First-principles data

| crystal | space group | case | theory | result |
|---|---|---|---|---|
| Ba2SnZrO6 | P4/mmm | - | rigid-ion Morse (force field) | volume 14.4 Å³ per atom |
| RbCdF3 (rubidium trifluorocadmate) | Pm-3m | in the CsCdF3 lattice | HSE06@PBE | computed band gap 5.04 eV |
| ReSSe | - | two-dimensional crystal, in the VSSe lattice | GGA-PBEsol | density of states within about 0.2 eV of the Fermi level 0.358 states/eV per atom |
| CdSe (cadmium(II) selenide) | - | two-dimensional crystal | GGA-PBEsol | ionization potential 5.05 eV |